{"formula": "Ni₂CuAl", "sg": "P4/mmm, #123", "xc": "r²SCAN", "hyperbolic window width [eV]": 0.00}
{"formula": "TbPt₂Ge₂", "sg": "P4/nmm, #129", "xc": "r²SCAN", "hyperbolic window width [eV]": 0.00}
{"formula": "Ac2PtZn3", "sg": "Pmm2", "xc": "r²SCAN", "hyperbolic window width [eV]": 0.00}
{"formula": "Y3Pd2", "sg": "R-3", "xc": "r²SCAN", "hyperbolic window width [eV]": 0.00}
{"formula": "trinickel boride (Ni₃B)", "sg": "Cmcm, #63", "xc": "r²SCAN", "hyperbolic window width [eV]": 0.00}
{"formula": "Er₂Au₂In", "sg": "P4/mbm, #127", "xc": "r²SCAN", "hyperbolic window width [eV]": 0.00}
{"formula": "LaPt4Zn", "sg": "Cmmm", "xc": "r²SCAN", "hyperbolic window width [eV]": 0.00}
{"formula": "Mn₃Ir", "sg": "Pmmn, #59", "xc": "r²SCAN", "hyperbolic window width [eV]": 0.00}
{"formula": "Zr₂PdSb₃", "sg": "P4̄m2, #115", "xc": "r²SCAN", "hyperbolic window width [eV]": 0.10}
{"formula": "YPt₅Si", "sg": "P4/mmm, #123", "xc": "r²SCAN", "hyperbolic window width [eV]": 0.00}
{"formula": "LaNi₄B", "sg": "P6/mmm, #191", "xc": "r²SCAN", "hyperbolic window width [eV]": 0.00}
{"formula": "CaNi₅P₂", "sg": "Immm, #71", "xc": "r²SCAN", "hyperbolic window width [eV]": 0.00}